First-principles data

Q: What does r2SCAN+rVV10 give for the point defect v_{S}⁰ in trigonal Zr5Sb3S [P-31m] (supercell size: 54 atoms)?
A: The mean density of states in a window of roughly ±0.4 eV centred on E_F is 0.516 states/eV per atom.